DFT results

We ran r2SCAN on hexagonal Mg2Co3P [P6_3/mmc] and found that its net magnetization is 0.00 μB/atom.

We ran r2SCAN on cubic EuInF6 [Fm-3m] and found that its net magnetization is 0.75 μB/atom.

We ran r2SCAN on orthorhombic Na2PuF6 [Immm] and found that its net magnetization is 0.44 μB/atom.

We ran r2SCAN on Fr2OsF6 [P-3m1] and found that its net magnetization is 0.00 μB/atom.

When triclinic NpSe4Br6 [P-1] is calculated with r2SCAN+rVV10, the net magnetization is 0.27 μB/atom.

We ran r2SCAN+U+rVV10 on monoclinic Co3(PO4)2·8H2O [C2/m] and found that its net magnetization is 0.08 μB/atom.

We ran r2SCAN+rVV10 on CaPuTe2 [P-3m1] and found that its net magnetization is 1.47 μB/atom.

We ran r2SCAN on orthorhombic Ba3Ni3Zn [Cmcm] and found that its net magnetization is 0.00 μB/atom.

When tetragonal PuZrH4 [P4/mmm] is calculated with r2SCAN, the net magnetization is 0.00 μB/atom.

We ran r2SCAN on Sr2LaZn2 [P4/mbm] and found that its net magnetization is 0.00 μB/atom.

When monoclinic Na2CoPt2O6 [C2/m] is calculated with r2SCAN+U, the net magnetization is 0.27 μB/atom.

We ran r2SCAN on HfZrPt [Fmmm] and found that its net magnetization is 0.04 μB/atom.